Calculated properties

GGA-PBEsol predicts that Ba2LaBiO6 (Fm-3m) has a ΔHf of -2.41 eV/atom.

PBEsol+DMFT predicts that NiPt4Co (P4/mmm, no. 123) (+2.25% strain along [100], no Poisson relaxation) has a largest paramagnetic-state d-shell local moment at long times of 1.415 μ_B, a maximum equal-time d-shell moment of 1.842 μ_B and a quasiparticle mass renormalization of 2.199.

PET-OMAD-S (machine-learned potential) gives SnSi9 (Imm2) a Voigt–Reuss–Hill shear modulus of 43.03 GPa, a Hill-averaged Young's modulus of 109.6 GPa, a ν_VRH of 0.273, an empirical Vickers hardness estimate of 6.497 GPa, a polycrystalline longitudinal elastic wave velocity vl of 6.886 km s⁻¹ and a vt (polycrystal) of 3.846 km s⁻¹.

GGA-PBEsol predicts that CuNiAs2 (P-3m1, no. 164) has a volume per atom of 14.7 Å³/atom.

HSE predicts that AlGaNSb (P-4m2, no. 115) has a volume per atom of 18.3 Å³/atom.

GGA-PBEsol predicts that AlZrB4 (Pmmm, no. 47) (m/n superlattice, m = 1, n = 1) has a N(E) within ~0.4 eV of EF of 0.156 states/eV per atom, a Voigt–Reuss–Hill shear modulus of 146.3 GPa, a Hill-averaged Young's modulus of 361.2 GPa, a direction-averaged Drude plasma frequency of 5.347 eV, a ⟨ρλ⟩ (orientational average) of 14.66 10⁻¹⁶ Ω m² and a ν_VRH of 0.234.

MACE-MPA-0 (machine-learned potential) predicts that TiNa2TeO6 (R3, no. 146) (-2.4% (0001) biaxial strain) has an energy relative to the unstrained structure of 12.54 meV/atom and a mean in-plane normal stress in the tension-positive convention of -6.638 GPa.

r²SCAN predicts that ordered AlP0.25As0.75 (Amm2, no. 38) has a reciprocal of the direction-averaged inverse hole effective mass of 0.286 m_0.

GGA-PBEsol predicts that LaK2RbCl6 (R3, no. 146) (+3% [0001] uniaxial strain) has a wavenumber of the lowest-lying optical phonon at the Brillouin zone centre (negative if imaginary) of 50.37 cm-1, an orientationally averaged electronic relative permittivity εr,∞ of 2.443, a static refractive index n(0) averaged over directions of 1.563 and a birefringence (ne − no) of -0.001.

LAK predicts that CuNiRuTa (Pmmm, no. 47) (-0.8% (001) biaxial strain) has a N(E) within ~0.2 eV of EF of 0.207 states/eV per atom and an average Fermi velocity of 4.024 10⁵ m/s.

r²SCAN predicts that In4N3Sb (Pmm2, no. 25) has a ρ of 6.765 g/cm^3, a nearest-neighbor distance averaged over all atoms of 2.266 Å, an a-axis length of 3.547 Å, a cell parameter along the b axis of 7.977 Å, a c-axis lattice parameter of 5.405 Å and an average N-site bond length (4 nearest neighbors) of 2.204 Å.

OFR2 gives RhPdO2 (R-3m) a N(E) within ~0.2 eV of EF of 0.158 states/eV per atom and an average Fermi velocity of 5.550 10⁵ m/s.

DFT-LDA gives 2H-copper(I) aluminate (P63/mmc, no. 194) (-4.5% [1-100] uniaxial strain) a calculated band-gap energy of 2.11 eV.

GGA-PBEsol gives Ti4C3 (R3m, no. 160) a ρ of 4.778 g/cm^3, a nearest-neighbor distance averaged over all atoms of 2.082 Å, an a-axis length of 3.061 Å, a c-axis lattice parameter of 29.22 Å and a mean first-shell distance at the Ti site of 2.131 Å.

r²SCAN gives InCsBr3 (Imm2, no. 44) (-1.5% (001) biaxial strain) a calculated band-gap energy of 3.09 eV.

r²SCAN+D3(BJ)-ATM predicts that Mo3Zr3C4 (C2, no. 5) has a N(E) within ~0.2 eV of EF of 0.508 states/eV per atom.

WC predicts that Zn3Ag2Sc (P6/mmm, no. 191) (fixed ScPd2Zn3 cell) has a N(E) within ~0.2 eV of EF of 0.446 states/eV per atom.

GGA-PBEsol gives Pd4Si (Cmmm, no. 65) a Debye temperature from elastic constants of 334.8 K.

HSE03 predicts that HfV2O4 (I41/amd) has a magnetization M of 0.00 Bohr magnetons per atom.

GGA-PBEsol gives Sr2BiH2 (I4/mmm) a bulk modulus B of 37 GPa.

r²SCAN predicts that Cr2Sr2OS2F2 (I4/mmm, no. 139) (under 12 GPa pressure) has an a-axis length of 3.969 Å, a c-axis lattice parameter of 16.59 Å, a ρ of 5.051 g/cm^3, a nearest-neighbor distance averaged over all atoms of 2.295 Å and an average S-site bond length (4 nearest neighbors) of 2.563 Å.

HSE gives B19 AuTi (Pmma, no. 51) a wavenumber of the lowest-lying optical phonon at the Brillouin zone centre (negative if imaginary) of 75.31 cm-1.

SCAN predicts that Cs2PtF6 (caesium hexafluoroplatinate(IV)) (Fm-3m, no. 225) has a volume per atom of 20.3 Å³/atom.

HSE12s predicts that ZnPt2Rh (P4/mmm, no. 123) has a wavenumber of the lowest-lying optical phonon at the Brillouin zone centre (negative if imaginary) of 113.1 cm-1.